DFT results

Q: What does optB88-vdW//rev-vdW-DF2 give for the formation of 2 H* from surface-bound H₂ on the (0001) facet of Ru with 2.5 Cp rings per nm² already adsorbed (lateral cell area: 1.59 nm²) (remark: not checked against measurements; an adsorbed state may be short-lived)?
A: The reaction energy E_rxn, non-interacting separate adsorbates is -0.99 eV.

Q: What does rev-vdW-DF2//r2SCAN+rVV10 give for the reaction benzaldehyde → C7H5O* + H* (by C-H scission) on clean Mo(110) surface (slab cell with a surface area of 1.12 nm²) (remark: not checked against measurements)?
A: The ΔE_rxn (separated reactants → adsorbed products, surface annealed) is -4.43 eV.